1. monoclinic RuCu$_{2}$BiO$_{6}$ (C2/c): r2SCAN meta-GGA theoretical band gap including spin-orbit coupling 0.00 eV
2. orthorhombic VNbHf (Imma): r2SCAN meta-GGA theoretical band gap including spin-orbit coupling 0.00 eV
3. monoclinic Ga$_{2}$La$_{8}$Sb (C2/m): r2SCAN meta-GGA theoretical band gap including spin-orbit coupling 0.00 eV
4. orthorhombic Sn$_{3}$Ag$_{2}$Ba$_{3}$ (Cmcm): r2SCAN meta-GGA theoretical band gap including spin-orbit coupling 0.00 eV
5. tetragonal Ru$_{3}$CrTa$_{4}$ (P4/mmm): r2SCAN meta-GGA theoretical band gap including spin-orbit coupling 0.00 eV
6. CrAu14In (Amm2): r2SCAN meta-GGA theoretical band gap including spin-orbit coupling 0.00 eV
7. monoclinic Pt$_{4}$Pd$_{3}$Mo$_{2}$ (C2/m): r2SCAN meta-GGA theoretical band gap including spin-orbit coupling 0.00 eV
8. monoclinic CaBaSb$_{4}$ (Pm): r2SCAN+rVV10 theoretical band gap including spin-orbit coupling 0.00 eV
9. rhombohedral TcThBr (R$\bar{3}$m): r2SCAN+rVV10 theoretical band gap including spin-orbit coupling 0.00 eV
10. rhombohedral PaEuAs$_{2}$ (R$\bar{3}$m): r2SCAN+rVV10 theoretical band gap including spin-orbit coupling 0.00 eV
11. tetragonal Ga$_{2}$CuHf (P4/mmm): r2SCAN meta-GGA theoretical band gap including spin-orbit coupling 0.00 eV
12. monoclinic RuLa$_{4}$Sb (P2$_{1}$/m): r2SCAN meta-GGA theoretical band gap including spin-orbit coupling 0.00 eV
13. Pt2ZnAl3 (Pmc21): r2SCAN meta-GGA theoretical band gap including spin-orbit coupling 0.00 eV
14. tetragonal Pd$_{7}$MnSb$_{2}$ (I4/mmm): r2SCAN meta-GGA theoretical band gap including spin-orbit coupling 0.00 eV
15. monoclinic MnNi$_{3}$Na$_{6}$Sb$_{2}$O$_{12}$ (P2): HSE06 hybrid DFT theoretical band gap including spin-orbit coupling 2.83 eV
16. rhombohedral Al$_{7}$Au$_{3}$Dy (R$\bar{3}$c): r2SCAN meta-GGA (remark: 4f levels left out) theoretical band gap including spin-orbit coupling 0.00 eV
17. orthorhombic GaZn$_{5}$Pt$_{6}$ (Immm): r2SCAN meta-GGA theoretical band gap including spin-orbit coupling 0.00 eV
18. hexagonal SnGaBa (P6$_{3}$/mmc): r2SCAN meta-GGA theoretical band gap including spin-orbit coupling 0.00 eV
19. tetragonal ZnAuMn (I4mm): r2SCAN meta-GGA theoretical band gap including spin-orbit coupling 0.00 eV
20. monoclinic Pd$_{2}$Ni$_{2}$Hf$_{3}$As$_{4}$ (Pm): HSE06 hybrid DFT theoretical band gap including spin-orbit coupling 0.00 eV
21. monoclinic Au$_{4}$Pd$_{2}$La$_{3}$ (C2/m): r2SCAN meta-GGA theoretical band gap including spin-orbit coupling 0.00 eV
22. monoclinic Hf$_{3}$Te$_{4}$ (C2/m): HSE06 hybrid DFT theoretical band gap including spin-orbit coupling 0.00 eV
23. cubic Mn$_{3}$TlCs$_{4}$Br$_{12}$ (Im$\bar{3}$m): HSE06 hybrid DFT theoretical band gap including spin-orbit coupling 0.53 eV
24. tetragonal Ga$_{4}$PtIr (I4$_{1}$/amd): r2SCAN meta-GGA theoretical band gap including spin-orbit coupling 0.00 eV